Calculated properties

| Formula | Symmetry | Case | Theory | Remark | Result |
|---|---|---|---|---|---|
| CsNa$_{2}$AgO$_{2}$ | I4/mmm, tetragonal | - | RPA@r2SCAN | doubtful: it includes the strain energy of another functional's geometry | formation energy -1.12 eV/atom |
| MnP-type PdSi | - | - | HISS | - | density of states within about 0.2 eV of the Fermi level 0.222 states/eV per atom; shear modulus (Hill average) 69.61 GPa; Young's modulus (Hill average) 184.2 GPa; Poisson's ratio (Hill average) 0.323; longitudinal speed of sound in a polycrystal 5.876 km/s; transverse speed of sound in a polycrystal 3.003 km/s |
| Pb$_{4}$STe$_{3}$ | R$\bar{3}$m, rhombohedral | +3% biaxial (0001) strain at constant perpendicular cell length | r2SCAN | - | energy relative to the unstrained cell 17.35 meV/atom; mean in-plane stress, positive in tension 2.691 GPa |
| Mo$_{2}$SSe$_{3}$ | P3m1, trigonal | +3% biaxial (0001) strain at constant perpendicular cell length | PET-OMat-S+D3(BJ) (machine-learned potential) | without LO-TO splitting | highest zone-center phonon frequency 420 cm-1 |
| NiOBr | Pmmn, orthorhombic | - | LDA | - | density of states within about 0.2 eV of the Fermi level 0.829 states/eV per atom; largest spin moment on one atom 0.000 μB |
| Cs2Al2Se3S | Pm | - | TPSSh | - | onset of strong absorption (10 per μm) 4.933 eV; reflectance at 589 nm 11.37 %; refractive index at 589 nm 2.017; extinction coefficient at 589 nm 0.000; refractive index at 193 nm 2.709; extinction coefficient at 193 nm 1.232 |
| Ba$_{4}$Cu$_{2}$Au | P$\bar{1}$, triclinic | P$\bar{1}$-type ordering | r2SCAN | - | density of states within about 0.4 eV of the Fermi level 0.800 states/eV per atom; energy relative to the C2/m order -14.92 meV/atom |
| MnNi$_{3}$Pt | I4mm, tetragonal | - | r2SCAN | not the ground state; doubtful | volume 12.4 Å³/atom |